{"formula": "CsBeCl3", "sg": "C2/m", "xc": "r2SCAN+rVV10", "one-dimensional rms displacement of Cs atoms at 298 K [Å]": 0.168, "one-dimensional rms displacement of Be atoms at 298 K [Å]": 0.151, "one-dimensional rms displacement of Cl atoms at 298 K [Å]": 0.168}
{"formula": "AgIn5Se8", "sg": "P-42m", "xc": "r2SCAN+rVV10", "one-dimensional rms displacement of Ag atoms at 298 K [Å]": 0.190, "one-dimensional rms displacement of In atoms at 298 K [Å]": 0.124, "one-dimensional rms displacement of Se atoms at 298 K [Å]": 0.126}
{"formula": "KCr(SO4)2", "sg": "P-3", "xc": "r2SCAN+U", "one-dimensional rms displacement of K atoms at 298 K [Å]": 0.150, "one-dimensional rms displacement of Cr atoms at 298 K [Å]": 0.078, "one-dimensional rms displacement of S atoms at 298 K [Å]": 0.081, "one-dimensional rms displacement of O atoms at 298 K [Å]": 0.110}
{"formula": "Cs2LiTlCl6", "sg": "Fm-3m", "xc": "r2SCAN+rVV10", "one-dimensional rms displacement of Cs atoms at 298 K [Å]": 0.150, "one-dimensional rms displacement of Li atoms at 298 K [Å]": 0.196, "one-dimensional rms displacement of Tl atoms at 298 K [Å]": 0.110, "one-dimensional rms displacement of Cl atoms at 298 K [Å]": 0.154}
{"formula": "Mg7Si8O22(O2)", "sg": "C2/m", "xc": "DFT-r2SCAN", "one-dimensional rms displacement of Mg atoms at 298 K [Å]": 0.078, "one-dimensional rms displacement of Si atoms at 298 K [Å]": 0.065, "one-dimensional rms displacement of O atoms at 298 K [Å]": 0.085}
{"formula": "Ni2ZnGe", "sg": "Fm-3m", "xc": "DFT-r2SCAN", "one-dimensional rms displacement of Ni atoms at 298 K [Å]": 0.116, "one-dimensional rms displacement of Zn atoms at 298 K [Å]": 0.100, "one-dimensional rms displacement of Ge atoms at 298 K [Å]": 0.086}
{"formula": "WMoS4", "sg": "P-6m2", "xc": "r2SCAN+rVV10", "one-dimensional rms displacement of W atoms at 298 K [Å]": 0.062, "one-dimensional rms displacement of Mo atoms at 298 K [Å]": 0.064, "one-dimensional rms displacement of S atoms at 298 K [Å]": 0.074}
{"formula": "CaMn2SnO6", "sg": "R3", "xc": "r2SCAN+U", "one-dimensional rms displacement of Ca atoms at 298 K [Å]": 0.079, "one-dimensional rms displacement of Mn atoms at 298 K [Å]": 0.067, "one-dimensional rms displacement of Sn atoms at 298 K [Å]": 0.060, "one-dimensional rms displacement of O atoms at 298 K [Å]": 0.079}
{"formula": "CuTh2(PO4)3", "sg": "C2/c", "xc": "DFT-r2SCAN", "one-dimensional rms displacement of Cu atoms at 298 K [Å]": 0.136, "one-dimensional rms displacement of Th atoms at 298 K [Å]": 0.070, "one-dimensional rms displacement of P atoms at 298 K [Å]": 0.075, "one-dimensional rms displacement of O atoms at 298 K [Å]": 0.110}
{"formula": "Eu2BrClF2", "sg": "P4mm", "xc": "DFT-r2SCAN", "one-dimensional rms displacement of Eu atoms at 298 K [Å]": 0.098, "one-dimensional rms displacement of Br atoms at 298 K [Å]": 0.107, "one-dimensional rms displacement of Cl atoms at 298 K [Å]": 0.119, "one-dimensional rms displacement of F atoms at 298 K [Å]": 0.107}
{"formula": "CuAuAl2O4", "sg": "P-6m2", "xc": "DFT-r2SCAN", "one-dimensional rms displacement of Cu atoms at 298 K [Å]": 0.089, "one-dimensional rms displacement of Au atoms at 298 K [Å]": 0.064, "one-dimensional rms displacement of Al atoms at 298 K [Å]": 0.059, "one-dimensional rms displacement of O atoms at 298 K [Å]": 0.064}
{"formula": "BaTeSe", "sg": "Cc", "xc": "r2SCAN+rVV10", "one-dimensional rms displacement of Ba atoms at 298 K [Å]": 0.139, "one-dimensional rms displacement of Te atoms at 298 K [Å]": 0.145, "one-dimensional rms displacement of Se atoms at 298 K [Å]": 0.152}
{"formula": "MgP2O6", "sg": "C2/c", "xc": "DFT-r2SCAN", "one-dimensional rms displacement of Mg atoms at 298 K [Å]": 0.078, "one-dimensional rms displacement of P atoms at 298 K [Å]": 0.071, "one-dimensional rms displacement of O atoms at 298 K [Å]": 0.097}
{"formula": "Pb2Ge(SeO3)4", "sg": "P2_1/c", "xc": "DFT-r2SCAN", "one-dimensional rms displacement of Pb atoms at 298 K [Å]": 0.107, "one-dimensional rms displacement of Ge atoms at 298 K [Å]": 0.080, "one-dimensional rms displacement of Se atoms at 298 K [Å]": 0.091, "one-dimensional rms displacement of O atoms at 298 K [Å]": 0.111}
{"formula": "Pb2Ti4O9F2", "sg": "C2/m", "xc": "DFT-r2SCAN", "one-dimensional rms displacement of Pb atoms at 298 K [Å]": 0.108, "one-dimensional rms displacement of Ti atoms at 298 K [Å]": 0.069, "one-dimensional rms displacement of O atoms at 298 K [Å]": 0.088, "one-dimensional rms displacement of F atoms at 298 K [Å]": 0.101}
{"formula": "CsEuBr3", "sg": "Pnma", "xc": "r2SCAN+rVV10", "one-dimensional rms displacement of Cs atoms at 298 K [Å]": 0.221, "one-dimensional rms displacement of Eu atoms at 298 K [Å]": 0.142, "one-dimensional rms displacement of Br atoms at 298 K [Å]": 0.214}
{"formula": "K4BeAs2", "sg": "R-3m", "xc": "r2SCAN+rVV10", "one-dimensional rms displacement of K atoms at 298 K [Å]": 0.179, "one-dimensional rms displacement of Be atoms at 298 K [Å]": 0.139, "one-dimensional rms displacement of As atoms at 298 K [Å]": 0.153}
{"formula": "tetragonal Zn3P2", "xc": "DFT-r2SCAN", "one-dimensional rms displacement of Zn atoms at 298 K [Å]": 0.135, "one-dimensional rms displacement of P atoms at 298 K [Å]": 0.099}
{"formula": "Na3CoO3", "sg": "P-1", "xc": "r2SCAN+U", "one-dimensional rms displacement of Na atoms at 298 K [Å]": 0.116, "one-dimensional rms displacement of Co atoms at 298 K [Å]": 0.085, "one-dimensional rms displacement of O atoms at 298 K [Å]": 0.104}
{"formula": "Sr3LaNb3O12", "sg": "R3", "xc": "DFT-r2SCAN", "one-dimensional rms displacement of Sr atoms at 298 K [Å]": 0.092, "one-dimensional rms displacement of La atoms at 298 K [Å]": 0.080, "one-dimensional rms displacement of Nb atoms at 298 K [Å]": 0.062, "one-dimensional rms displacement of O atoms at 298 K [Å]": 0.099}
{"formula": "PbSnTe2", "sg": "R3m", "xc": "r2SCAN+rVV10", "one-dimensional rms displacement of Pb atoms at 298 K [Å]": 0.136, "one-dimensional rms displacement of Sn atoms at 298 K [Å]": 0.134, "one-dimensional rms displacement of Te atoms at 298 K [Å]": 0.125}
{"formula": "LaAs2", "sg": "P21/c", "xc": "r2SCAN+rVV10", "one-dimensional rms displacement of La atoms at 298 K [Å]": 0.080, "one-dimensional rms displacement of As atoms at 298 K [Å]": 0.089}
{"formula": "Ti2Ni2InSb", "sg": "I-42d", "xc": "DFT-r2SCAN", "one-dimensional rms displacement of Ti atoms at 298 K [Å]": 0.069, "one-dimensional rms displacement of Ni atoms at 298 K [Å]": 0.068, "one-dimensional rms displacement of In atoms at 298 K [Å]": 0.069, "one-dimensional rms displacement of Sb atoms at 298 K [Å]": 0.065}
{"formula": "K2LiCdCl5", "sg": "Cmc2_1", "xc": "r2SCAN+rVV10", "one-dimensional rms displacement of K atoms at 298 K [Å]": 0.168, "one-dimensional rms displacement of Li atoms at 298 K [Å]": 0.180, "one-dimensional rms displacement of Cd atoms at 298 K [Å]": 0.141, "one-dimensional rms displacement of Cl atoms at 298 K [Å]": 0.151}
{"formula": "Sr5V3O12F", "sg": "P63/m", "xc": "DFT-r2SCAN", "one-dimensional rms displacement of Sr atoms at 298 K [Å]": 0.095, "one-dimensional rms displacement of V atoms at 298 K [Å]": 0.078, "one-dimensional rms displacement of O atoms at 298 K [Å]": 0.119, "one-dimensional rms displacement of F atoms at 298 K [Å]": 0.145}
{"formula": "LiCdBO3", "sg": "P-1", "xc": "DFT-r2SCAN", "one-dimensional rms displacement of Li atoms at 298 K [Å]": 0.109, "one-dimensional rms displacement of Cd atoms at 298 K [Å]": 0.094, "one-dimensional rms displacement of B atoms at 298 K [Å]": 0.083, "one-dimensional rms displacement of O atoms at 298 K [Å]": 0.097}
{"formula": "Na6Mg2(CO3)4(SO4)", "sg": "Fd-3", "xc": "DFT-r2SCAN", "one-dimensional rms displacement of Na atoms at 298 K [Å]": 0.124, "one-dimensional rms displacement of Mg atoms at 298 K [Å]": 0.084, "one-dimensional rms displacement of C atoms at 298 K [Å]": 0.080, "one-dimensional rms displacement of S atoms at 298 K [Å]": 0.095, "one-dimensional rms displacement of O atoms at 298 K [Å]": 0.106}
{"formula": "La4FeGa3O12", "sg": "P-1", "xc": "r2SCAN+U", "one-dimensional rms displacement of La atoms at 298 K [Å]": 0.071, "one-dimensional rms displacement of Fe atoms at 298 K [Å]": 0.061, "one-dimensional rms displacement of Ga atoms at 298 K [Å]": 0.059, "one-dimensional rms displacement of O atoms at 298 K [Å]": 0.082}
{"formula": "potarite (PdHg)", "sg": "P4/mmm", "xc": "DFT-r2SCAN", "one-dimensional rms displacement of Pd atoms at 298 K [Å]": 0.101, "one-dimensional rms displacement of Hg atoms at 298 K [Å]": 0.092}
{"formula": "tetragonal garnet CaGeO3", "xc": "DFT-r2SCAN", "one-dimensional rms displacement of Ca atoms at 298 K [Å]": 0.078, "one-dimensional rms displacement of Ge atoms at 298 K [Å]": 0.061, "one-dimensional rms displacement of O atoms at 298 K [Å]": 0.078}
{"formula": "MgTi3N", "sg": "Pm-3m", "xc": "DFT-r2SCAN", "one-dimensional rms displacement of Mg atoms at 298 K [Å]": 0.075, "one-dimensional rms displacement of Ti atoms at 298 K [Å]": 0.072, "one-dimensional rms displacement of N atoms at 298 K [Å]": 0.069}
{"formula": "rock-salt KCl", "sg": "Fm-3m", "xc": "r2SCAN+rVV10", "one-dimensional rms displacement of K atoms at 298 K [Å]": 0.151, "one-dimensional rms displacement of Cl atoms at 298 K [Å]": 0.152}